| compound | symmetry | case | method | remark | result |
|---|---|---|---|---|---|
| SiO<sub>2</sub>(101) (α-cristobalite, 4.9 single silanols/nm²) | - | band of the antisymmetric Si-O stretch of O bonded to two Si (one mode per cell) at the reacting site after the step O-H* + SiMe3(OMe) → O-SiMe2(OMe)* + CH4, A<sub>cell</sub> = 1.6 nm² | rev-vdW-DF2 | not checked against measurements; the product may have lower forms | infrared intensity per cell for polarization perpendicular to the surface 340 km/mol |
| CH<sub>3</sub>CHI* on PF<sub>3</sub>-precovered Ir(111), 2.9 PF<sub>3</sub> nm⁻² | - | lateral cell area: 1.03 nm² | RPBE//rev-vdW-DF2 | the same calculation in rev-vdW-DF2 missed its lab check on clean surfaces; an adsorbed state may be short-lived | formation energy E<sub>f</sub> with respect to gaseous CH<sub>4</sub>, HI and H<sub>2</sub> 2.38 eV |
| hydrogen-passivated Si(100)-2×1 surface with a single H on every dimer atom | - | surface Si atom (bonded to H and 3 Si; 1.4 Å below the adsorbate-free surface's top heavy atom) beside intact adsorbed MoOCl4, coverage 0.85 × 10¹⁴ cm⁻² | HSE06 ΔSCF on r2SCAN+rVV10 geometries | its lab check passed, but had no case like this; partly dissociated, with a bond stretched by over 18%; at best metastable, as a reacted form is lower; a bond of the surface opens | BE(Si 2p3/2) relative to E<sub>vac</sub> of the surface prior to adsorption (single-line experimental calibration) 104.08 eV; E<sub>B</sub>(Si 2p3/2) − E<sub>B</sub>(substrate Si 2p3/2) 0.17 eV |
| homogeneous gas-phase abstraction Al(CH<sub>3</sub>CH(CH<sub>3</sub>)O)(CH<sub>3</sub>)<sub>2</sub> + H ⟶ Al(CH<sub>3</sub>C(CH<sub>3</sub>)O)(CH<sub>3</sub>)<sub>2</sub> + H<sub>2</sub> | - | - | ωB97X-D3(BJ) | - | charge on Al in the first product from Hirshfeld population analysis 0.62 e; newly formed H–H bond length in the second product 0.76 Å; Mayer bond order (MBO) of the H–H bond formed in the second product 1.00 |
| t-HfO<sub>2</sub> | - | Sr<sub>Hf</sub> center, Δμ<sub>i</sub> = 0 for all elements, relative to the elemental phases | hybrid DFT (HSE06) | a hybrid suits this metal reservoir poorly; not checked against measurements | midgap formation energy 3.61 eV; favored charge state for the Fermi level at the gap center -2 e; ΔE<sub>f</sub>(q = -2) with the Fermi energy at the VBM 9.95 eV |
| Ta | Im-3m | nitrogen interstitial at an edge dislocation with Burgers vector b = 1/2⟨111⟩, Burgers vector b = 1/2⟨111⟩, ξ = ⟨112⟩, glide on (110), linear defect density of 1 per 8.0 Å | RPBE on PBEsol geometries | the same calculation in r2SCAN missed its lab check | binding energy to the dislocation (positive = attractive) 0.30 eV |
| Ru | Fm-3m | (100) biaxial tension, equal in-plane strains, zero out-of-plane normal stress | RPBE | - | average biaxial true stress at 0.8% equibiaxial strain 3.50 GPa; average biaxial true stress at 2% equibiaxial strain 8.41 GPa; average biaxial true stress at 4% equibiaxial strain 16.1 GPa |
| alpha-GaN | - | Sc<sub>Ga</sub>-Li<sub>Ga</sub> complex, total spin moment of 3 μB in the +1 charge state and 2 μB in the 0 charge state | hybrid DFT (HSE06) | the same atoms are lower as another defect; the spin is unsure; from an extrapolated curve; such values missed their lab check | Franck–Condon relaxation energy in charge state +1 after a vertical transition from charge state 0 0.54 eV; dimensionless Huang–Rhys coupling constant S for the defect relaxing in charge state +1 from its charge 0 geometry 14 |
| bixbyite In<sub>2</sub>O<sub>3</sub> | - | Va<sub>In</sub>-N<sub>O</sub> complex, charge +1, spin 1/2, on the In site with 6 O at a mean 2.19 Å, about C1 symmetry, nucleus: In with 6 O at 2.14 to 2.25 Å, 3.0 Å from the atom with the most spin | PBEsol on HSE06 geometries | this charge is never the stable one | quadrupolar coupling constant C<sub>Q</sub> of ¹¹⁵In 151 MHz; ∫(ρ↑ − ρ↓) dV over the atom's Voronoi cell 0.009 electrons |
| alpha-quartz GeO2 | P3121 | Y on Ge's site, charge +2, spin 3/2, about C1 symmetry, nucleus: Ge with 4 O at 1.74 to 1.79 Å, 1.79 Å from the atom with the most spin | PBEsol on HSE06 geometries | a lower, rearranged state exists; a state with opposed spins is lower; the ground state is unsure; the isotropic part lacks core polarization | ⁷³Ge Fermi contact hyperfine interaction 9.45 MHz; ⁷³Ge anisotropic hf coupling A<sub>aniso</sub> (A∥ = A<sub>iso</sub> + 2A_aniso) 0.10 MHz |
| MoH2Cp2* → MoH2(Cp)* + (Cp)* on Mo(321) precovered with 10.8 H per nm² | - | lateral cell area: 1.67 nm² | harmonic transition-state theory on RPBE//rev-vdW-DF2 | an adsorbate's ring lies on the surface, and has nearly left its metal; may be too fast, as any rise to the separated fragments isn't counted | log₁₀ of the forward rate constant k<sub>f</sub> (s⁻¹) at 200 °C 12.6; log₁₀ of the forward rate constant k<sub>f</sub> (s⁻¹) at 300 °C 12.6; log₁₀ of the forward rate constant k<sub>f</sub> (s⁻¹) at 400 °C 12.6 |
| α-Al2O3 | R-3c | Hf on Al's site next to a vacancy of O, in its lowest form at each charge | DFT (r2SCAN) | the spin is unsure; the supercell may bias an open shell's anisotropy; not checked against measurements | minimum principal component of the elastic dipole tensor, charge state -1, Fermi level at the valence band maximum (positive for expansion) 7.0 eV; second-largest principal value of the elastic dipole tensor P<sub>ij</sub> at q = -1 with the Fermi level at the valence band edge (positive sign for expansion) 17.1 eV; maximum principal elastic dipole, charge -1, E<sub>F</sub> − E<sub>VBM</sub> = 0 (positive for expansion) 22.9 eV |
| bare CoSi2(111), ending in a Si-Co-Si trilayer | - | O atom (bonded to Ru, and to Si of the surface; one of 4 alike) of intact adsorbed RuO4, coverage 0.91 per nm² | RPBE ΔSCF on r2SCAN+rVV10 geometries | not checked against measurements; partly dissociated, with a bond stretched by over 18%; may be in another magnetic state; at best metastable, as a reacted form is lower; a bond of the surface opens | O 1s BE shift (after adding the work function of the surface without adsorbates, reference: O attached to Ru in RuO<sub>4</sub> vapor) -5.00 eV |
| Ca interstitial in a-LaAlO<sub>3</sub> | - | charge state +2, averaged over the lowest-energy site in each cell | DFT (r2SCAN) | this method missed its lab check; a learned potential made the glass | d<sub>min</sub>(Ca–X), X = any neighbouring atom 2.26 Å |
| a-InGaZnO (In:Ga:Zn = 1:4:1) | - | O atom (bonded to 2 In and 2 Ga; 2.99 Å from the defect) at an O vacancy holding two H (charge 0; as two H on metals; the missing O was bonded to 1 In, 1 Ga and 2 Zn; nearest metals Zn at 1.9 Å, Zn at 2.0 Å, In at 2.2 Å, Ga at 2.3 Å and Ga at 3.6 Å) | LAK on r2SCAN geometries | such values missed their lab check; a learned potential made the glass; includes a lasting rearrangement of the glass | ¹⁷O quadrupolar coupling constant C_Q -2.68 MHz |
| parallel MgCl<sub>2</sub> (top)/HfS<sub>2</sub> (bottom) bilayer along the AbC AbC → AbC BcA sliding path | - | bottom-up stacking notation, uppercase anions, strained into a commensurate 1×1 cell | DFT (LDA) | not checked against measurements | peak sliding shear stress from the AbC AbC stacking configuration 316 MPa |
| reaction Ni(CH<sub>2</sub>CHCH<sub>2</sub>)<sub>2</sub>* → Ni(CH<sub>2</sub>CHCH<sub>2</sub>)(CH<sub>2</sub>CCH<sub>2</sub>)* + H* on Ni-terminated δ-Ni<sub>2</sub>Si(100) (axes b < a < c) precovered with 2.9 N(CH<sub>3</sub>)<sub>2</sub> per nm² | - | lateral cell area: 1.05 nm² | rev-vdW-DF2 | this method missed its lab check on clean surfaces' barriers; the layer rearranges into a higher form than its reference, and a lower one may exist | transition-state energy referenced to the vapour-phase reactant -0.60 eV |
| MoC | P-6m2 | vacancy-mediated Ir diffusion, substitutional on the Mo site, paired with V_Mo | DFT (r2SCAN) | - | Bader charge on Ir in the most stable configuration 0.36 e; local magnetic moment on Ir in the most stable configuration 0 Bohr magnetons; defect relaxation volume in the ground state -3.2 Å3; shortest Ir-C distance in the lowest-energy state 2.18 Å |
| gaseous SnEt2 | - | name: diethyltin | G0W0@ωB97X-D3(BJ)//ωB97X-D3(BJ) | not checked against measurements | E<sub>B</sub> of occupied level 8 (numbered from the HOMO, degenerate levels grouped) 14.4 eV; E<sub>B</sub> of occupied level 9 (numbered from the HOMO, degenerate levels grouped) 15.0 eV; E<sub>B</sub> of occupied level 10 (numbered from the HOMO, degenerate levels grouped) 15.0 eV; E<sub>B</sub> of occupied level 11 (numbered from the HOMO, degenerate levels grouped) 19.6 eV; E<sub>B</sub> of occupied level 12 (numbered from the HOMO, degenerate levels grouped) 20.2 eV; E<sub>B</sub> of occupied level 13 (numbered from the HOMO, degenerate levels grouped) 23.7 eV |
| isolated slab with 6 metal-atom layers built from bulk ferroelectric Pca21 Hf<sub>0.5</sub>Zr<sub>0.5</sub>O<sub>2</sub> in the (010) orientation | - | spontaneous polarization along c, alternate-plane Hf/Zr ordering, 2×1 surface cell, unterminated, 2 La_Hf and 1 V_O in a 53 Å² cell, dopants in the central cation layers | r2SCAN on r2SCAN+rVV10 geometries | not checked against measurements; the doped film is only metastable | energy of solution of lanthanum from hexagonal La<sub>2</sub>O<sub>3</sub>, forming monoclinic HfO<sub>2</sub> 0.081 eV per La; magnitude of the dopant-induced change in the vacuum potential step across the slab 0.67 eV |
| bare TiN(100) slab | - | one impact of a neutral 15 eV Ar atom, polar angle 0°, aim offset 0.1 Å from the middle of the largest open gap between the top atoms, incoming line 1.40 Å from N (top) and 1.58 Å from N (top), 0 K substrate, at the moment the projectile feels the largest force | r2SCAN molecular dynamics | one trajectory, not a mean | projectile force F<sub>proj</sub> 17.7 eV/Å; projectile distance to the closest titanium atom 1.95 Å; instantaneous penetration depth of the projectile from the topmost host atom (negative above it) -1.02 Å; E<sub>k</sub>(projectile) 3.00 eV |
| Mg+Nb co-substituted HfO<sub>2</sub> with the tetragonal P42/nmc structure (cation-site fractions: 6.25% Mg, 12.5% Nb) | - | σ = 0, single SQS configuration, Hf<sub>26</sub>Nb<sub>4</sub>Mg<sub>2</sub>O<sub>64</sub> | r2SCAN+rVV10 | the tetragonal cell is distorted, and is tetragonal only on average; the cell is held, and may deform if free | effective frequency of the polar phonons 204 cm-1 |
| (110) face of rutile TiO<sub>2</sub> without adsorbates | - | reaction Ti* + TaF5(g) → [1 Ta in Ti's place, with 1 F adsorbed]* + TiF4(g) at a top Ti atom (originally bonded to 5 O), A = 1.15 nm² per surface cell | r2SCAN+rVV10 | not checked against measurements; sensitive to the slab's thickness | energy of reaction for the conversion -0.75 eV |
| wurtzite-phase CdSe (P6_3mc) with an Br concentration of 4.9×10²⁰ cm⁻³ (2.78% of the Se sites) | - | periodic impurity array (q = 0), undoped r2SCAN+rVV10 latt. params., w/o SOC | LAK on r2SCAN geometries | not checked against measurements | number of conduction-band electrons per donor 1 |
| B on Si's site with added H near the interface of pseudomorphic Si0.75Ge0.25 on Si(001) | - | distance from interface 1 into the Si<sub>0.75</sub>Ge<sub>0.25</sub>: 0.7 Å | DFT (r2SCAN) | one site in one model; the passivant doesn't stay bonded at the defect; not checked against measurements | energy required to remove the H atom to a free neutral atom at fixed defect charge -1 0.46 eV |